Calculated properties

According to DD-PBE0 on HSE06 geometries, a N atom occupying an O lattice site adjacent to a Ta atom occupying a Hf lattice site (NO–TaHf) in monoclinic HfO$_{2}$ (charge +1, spin 1/2, on the O site with 3 Hf at a mean 2.08 Å, about C1 symmetry, nucleus: Hf with 6 O at 2.05 to 2.24 Å and 1 N at 2.16 Å, 2.16 Å from the atom with the most spin) (remark: this charge is never the stable one) has a net spin on the atom (in its Voronoi cell) of 0.003 electrons.

At the DD-PBE0 on HSE06 geometries level, Cl on C's site next to Ti on Si's site in 4H-SiC [P63mc] (4H polytype, charge -1, spin 1, on the quasi-cubic site of C and the quasi-cubic site of Si, about Cs symmetry, nucleus: Si with 4 C at 1.81 to 1.91 Å, 3.17 Å from the atom with the most spin, mean of 2 alike) shows a net spin on the atom (in its Voronoi cell) of 0.014 electrons.